Calculations on Ir on Hf's site in monoclinic HfO2 in P21/c (net spin 1 μB at charge -2 and 0 μB at charge -3) with HISS + one-dimensional multiphonon theory with HSE06 coupling (remark: one charge is never the lowest (negative U); such values missed their lab check badly, and real capture can be far faster) yield a direct multiphonon capture cross-section at 300 K (electron capture at charge -2) of 3.9e-19 cm².